First-principles data

Q: What does HSE06 give for As on Si's site next to Sc on Si's site in 4H-SiC in P63mc (4H polytype, charge +1, spin 1/2, on the hexagonal site of Si and the quasi-cubic site of Si, about Cs symmetry, nucleus: Si with 4 C at 1.87 to 1.89 Å, 4.5 Å from the atom with the most spin, mean of 2 alike)?
A: The integrated spin magnetization in the atom's Voronoi volume is 0.011 electrons, the integrated s spin density inside the atomic PAW sphere is 0.001 electrons, the p-orbital spin population in the atom's PAW sphere is 0.006 electrons and the atomic d spin population ρd (PAW sphere) is 0.002 electrons.

Q: What does HSE06 give for a complex of substitutional C on the O site and an O monovacancy in orthorhombic HfO2 (hafnium oxide) in Pca2_1, orthorhombic (charge +3, spin 1/2, on the O site with 3 Hf at a mean 2.10 Å and the O site with 4 Hf at a mean 2.18 Å, about C1 symmetry, nucleus: Hf with 6 O at 2.03 to 2.22 Å and 1 C at 2.32 Å, 2.32 Å from the atom with the most spin) (remark: the electron may be partly the host's own)?
A: The integrated spin magnetization in the atom's Voronoi volume is 0.017 electrons, the p-orbital spin population in the atom's PAW sphere is 0.001 electrons and the atomic d spin population ρd (PAW sphere) is 0.015 electrons.